Calculated properties

We ran r2SCAN meta-GGA on a Sn-for-Al substitution in a sheet of AlS (1 in 18) and found that its a-axis lattice constant is 3.573 Å, its vertical distance between the top and bottom atoms is 4.800 Å, its ⟨d⟩ from the doped site to its 4 NNs is 2.558 Å and its per-atom area change ΔA/A$_{0}$ is -0.255 %.
When an As-for-Ge substitution (site 2 of 7) in ordered Ge$_{0.875}$Si$_{0.125}$ (R3m, No. 160) (3.57% As) is calculated with GGA-PBEsol, the a-axis lattice constant is 4.004 Å, the lattice constant c is 39.09 Å, the ⟨d⟩ from the doped site to its 4 NNs is 2.489 Å and the change in average atomic volume is 1.071 %.
We ran GGA-PBEsol on a Cl-for-S substitution (5-fold site) in LiScTaS$_{4}$ (P2/m, No. 10) (6.25% Cl) and found that its a-axis lattice constant is 6.099 Å, its cell length b is 3.508 Å, its lattice constant c is 6.343 Å, its ⟨d⟩ from the doped site to its 5 NNs is 2.725 Å and its change in average atomic volume is 1.322 %.
When Cl substituting for S (site 3 of 3) in W2S3Te (P3m1) (1 in 12) is calculated with rev-vdW-DF2, the a-axis lattice constant is 3.266 Å, the lattice constant c is 12.79 Å, the ⟨d⟩ from the doped site to its 3 NNs is 2.550 Å and the change in average atomic volume is 0.387 %.
When SnSi2Ge3 (P2) is calculated with GGA-PBEsol, the a-axis lattice constant is 5.737 Å, the cell length b is 5.747 Å and the lattice constant c is 9.030 Å.
We ran GGA-PBEsol on Au$_{2}$Ag (P$\bar{3}$m1, No. 164) and found that its a-axis lattice constant is 2.880 Å, its lattice constant c is 7.034 Å, its ρ$_{calc}$ is 16.49 g/cm3, its mean nearest-neighbour distance is 2.857 Å and its smallest interatomic separation is 2.857 Å.
When PtNiSi2 (P4mm) is calculated with GGA-PBEsol, the a-axis lattice constant is 3.266 Å and the lattice constant c is 4.847 Å.
When a Pb-for-Sn substitution in ordered Au$_{3}$Sn$_{0.5}$Ge$_{0.5}$ (Pmm2, No. 25) (1 in 4) is calculated with GGA-PBEsol, the a-axis lattice constant is 4.754 Å, the cell length b is 6.173 Å, the lattice constant c is 4.925 Å, the ⟨d⟩ from the doped site to its 12 NNs is 3.021 Å and the change in average atomic volume is 1.174 %.
We ran GGA-PBE on In substituting for Zn (site 2 of 4) in MgZn2O3 (Cm) (1 in 12) and found that its a-axis lattice constant is 12.04 Å, its cell length b is 3.317 Å, its lattice constant c is 7.797 Å, its ⟨d⟩ from the doped site to its 4 NNs is 2.108 Å and its change in average atomic volume is 2.443 %.
We ran GGA-PBE on a Zr-for-Ta substitution in TaSi$_{2}$ (Fddd, No. 70) (12.5% Zr) and found that its a-axis lattice constant is 4.839 Å, its cell length b is 8.504 Å, its lattice constant c is 8.720 Å, its ⟨d⟩ from the doped site to its 14 NNs is 2.907 Å and its change in average atomic volume is 1.157 %.
When In$_{3}$GaSe$_{3}$S (Pm, No. 6) is calculated with PBE+D3(BJ), the a-axis lattice constant is 6.806 Å, the cell length b is 3.932 Å, the lattice constant c is 8.479 Å, the ρ$_{calc}$ is 5.189 g/cm3, the mean nearest-neighbour distance is 2.540 Å and the lattice angle β of the conventional cell is 105.6 degrees.
We ran GGA-PBEsol on a Si-for-P substitution in Y$_{2}$PCl$_{3}$ (P4/mmm, No. 123) (1 in 4) and found that its a-axis lattice constant is 5.511 Å, its lattice constant c is 5.214 Å, its ⟨d⟩ from the doped site to its 4 NNs is 2.866 Å and its change in average atomic volume is 1.126 %.